formula	space group	system	functional	remark	result
Nb2CrMn	#225	uniaxial strain ∥ [001]: -2%	hybrid DFT (HSE06)	-	lowest zone-centre optic mode frequency (negative when imaginary) 236.4 cm^-1
orthorhombic tridymite (SiO2)	C2221	at 4.5 GPa	DFT (PBEsol)	-	lowest zone-centre optic mode frequency (negative when imaginary) 56.01 cm^-1
Sr2CaGaN3	#123	applied [110]–[001] shear of +5.4%	PET-OMat-S (machine-learned potential)	-	lowest zone-centre optic mode frequency (negative when imaginary) -26.29 cm^-1
InAlPAs	Pmm2	-	DFT (r2SCAN)	-	lowest zone-centre optic mode frequency (negative when imaginary) 50.28 cm^-1
K3NaZn2Se4	#8	-	PET-MAD-S 1.6 (machine-learned potential)	-	lowest zone-centre optic mode frequency (negative when imaginary) 60.53 cm^-1
boron monosulfide	#164	lattice fixed to that of BSe	HSE06+D3	-	lowest zone-centre optic mode frequency (negative when imaginary) 204.5 cm^-1
CsBa2TaO5	#71	-	MACE-MPA-0 (machine-learned potential)	-	lowest zone-centre optic mode frequency (negative when imaginary) -94.72 cm^-1
SrRu2GeP	#107	-	DFT (PBEsol)	-	lowest zone-centre optic mode frequency (negative when imaginary) 126.2 cm^-1; phonon-induced electrical resistivity parallel to the basal plane at room temperature 23.51 μΩ·cm; c-axis resistivity due to electron-phonon scattering at room temperature 15.34 μΩ·cm; electron-phonon interaction constant lambda 0.273; electronic MFP λe (T = 300 K) 8.633 nm
FeB2	Pmmn	-	DFT (r2SCAN)	-	lowest zone-centre optic mode frequency (negative when imaginary) 204.9 cm^-1
hexagonal vanadium diboride	-	uniaxial [0001] strain of +3%, laterally clamped	N12	-	lowest zone-centre optic mode frequency (negative when imaginary) 473.9 cm^-1
copper(III) fluoride	#167	(10-10)-plane biaxial strain: +2.4%	vdW-DF2	-	lowest zone-centre optic mode frequency (negative when imaginary) 91.66 cm^-1
TiP-type molybdenum monocarbide	-	under 12 GPa	DFT (r2SCAN)	-	lowest zone-centre optic mode frequency (negative when imaginary) 154.2 cm^-1
Cd4LaY	#216	lattice fixed to that of Mg4LaY	hybrid DFT (HSE06)	-	lowest zone-centre optic mode frequency (negative when imaginary) 52.32 cm^-1
Ag2Al	I4/mmm	-	optB88-vdW	-	lowest zone-centre optic mode frequency (negative when imaginary) 113.1 cm^-1
Pt5Pd	#65	-	MACE-MPA-0 (machine-learned potential)	-	lowest zone-centre optic mode frequency (negative when imaginary) 93.53 cm^-1
L10 NiFe	P4/mmm	+1% biaxial strain in the (110) plane	HSE03	-	lowest zone-centre optic mode frequency (negative when imaginary) 199.7 cm^-1
ZnHgSe2	#8	uniaxial strain ∥ [001]: +1%	Stillinger-Weber (force field)	-	lowest zone-centre optic mode frequency (negative when imaginary) 51.33 cm^-1
Sr2ScRuO6	#225	-	hybrid DFT (HSE06)	not the ground state	lowest zone-centre optic mode frequency (negative when imaginary) -124.9 cm^-1
GeSi3C6	Cm	at 15 GPa	PET-OMAD-S (machine-learned potential)	-	lowest zone-centre optic mode frequency (negative when imaginary) 146.3 cm^-1
YCs2BiSeS3	#6	-	PET-OMAD-S (machine-learned potential)	-	lowest zone-centre optic mode frequency (negative when imaginary) 39.79 cm^-1
Ba2TiPdO6	#225	-	PET-OMat-S+D3(BJ) (machine-learned potential)	-	lowest zone-centre optic mode frequency (negative when imaginary) 129.8 cm^-1; lattice thermal conductivity (κxx + κyy + κzz)/3 at room temperature 4.964 W/(m K); mean phonon thermal conductivity κph at room temperature, excluding phonon-isotope scattering 4.991 W/(m K)
TaPtGa	#194	-	DFT (PBEsol)	-	lowest zone-centre optic mode frequency (negative when imaginary) 20.86 cm^-1
MgPb2SnTe4	#10	-	PET-MAD-S 1.6 (machine-learned potential)	-	lowest zone-centre optic mode frequency (negative when imaginary) 29.42 cm^-1
CSi3	P-6m2	-	DFT (PBEsol)	-	lowest zone-centre optic mode frequency (negative when imaginary) 63.20 cm^-1
Zn4HgTe5	#160	lattice fixed to that of Cd4HgTe5	MACE-MPA-0 (machine-learned potential)	-	lowest zone-centre optic mode frequency (negative when imaginary) 24.14 cm^-1
BaAg2Si2	#139	-	hybrid DFT (HSE06)	-	lowest zone-centre optic mode frequency (negative when imaginary) 72.56 cm^-1
SnGe3S2Se2	#160	(0001) in-plane biaxial strain of -1.5%, no out-of-plane cell relaxation	DFT (r2SCAN)	doubtful: it relaxed to a cell whose proportions differ from the given one's by over 8%	lowest zone-centre optic mode frequency (negative when imaginary) 42.26 cm^-1
C2HgN2	#122	under 1.5 GPa	rVV10	-	lowest zone-centre optic mode frequency (negative when imaginary) 39.87 cm^-1
Cu2HgGeS2Te2	#42	-	DFT (PBEsol)	-	lowest zone-centre optic mode frequency (negative when imaginary) 26.30 cm^-1
Nb4N5	#87	uniaxial [100] strain of +1.5%, laterally clamped	DFT (r2SCAN)	-	lowest zone-centre optic mode frequency (negative when imaginary) 113.8 cm^-1
Sr2HfSnO6	C2/m	-	DFT (r2SCAN)	-	lowest zone-centre optic mode frequency (negative when imaginary) 66.66 cm^-1; mean clamped-ion dielectric constant 3.931; mean long-wavelength refractive index 1.983
FeNi3Al4	#123	(100)-plane biaxial strain: -2.4%	EAM (force field)	doubtful: this method may have relaxed the cell to another structure than the given one	lowest zone-centre optic mode frequency (negative when imaginary) 81.96 cm^-1